Calculated properties

We ran r2SCAN meta-GGA on the (100) surface plane of chalcopyrite BeGeAs<sub>2</sub> and found that its surface energy is 1.0 J/m².
We ran r2SCAN meta-GGA on the (110) surface plane of VCr<sub>2</sub>BO<sub>6</sub> [Pna2<sub>1</sub>] and found that its surface energy is 1.7 J/m².
When the (011) surface plane of PdKCs [Pnma] is calculated with r2SCAN meta-GGA, the surface energy is 0.2 J/m².
When the (210) surface plane of cubic VSrO<sub>3</sub> is calculated with r2SCAN meta-GGA, the surface energy is 1.2 J/m².
When the (10-2) surface plane of BiLuLaLiO<sub>6</sub> [P2<sub>1</sub>] is calculated with r2SCAN meta-GGA, the surface energy is 1.0 J/m².
When the (112) surface plane of ZnHfSi [Pnma] is calculated with r2SCAN meta-GGA, the surface energy is 1.5 J/m².
When the (001) surface plane of GaNb<sub>3</sub>Si<sub>5</sub> [C2] is calculated with r2SCAN meta-GGA, the surface energy is 2.2 J/m².
We ran r2SCAN meta-GGA on the (011) surface plane of Ga<sub>4</sub>ZrTm [Imm2] and found that its surface energy is 1.3 J/m².
When the (001) surface plane of VTiMgO<sub>4</sub> [P4<sub>1</sub>22] is calculated with r2SCAN+U, the surface energy is 1.5 J/m².
When the (3-1-21) surface of KBa4Sr3Bi3Te3 [R3] is calculated with r2SCAN+rVV10, the surface energy is 0.6 J/m².
When the (112) surface of ZrTaIr2GeSb [P-4m2] is calculated with r2SCAN meta-GGA, the surface energy is 2.1 J/m².
We ran r2SCAN+rVV10 on the (100) surface of Al4BiSb3 [Pmn21] and found that its surface energy is 0.6 J/m².